First-principles data

Sc2PtGe2 (P4/mbm) / r2SCAN / interband ε2 at 3 eV 19 / interband ε2 at 5 eV 11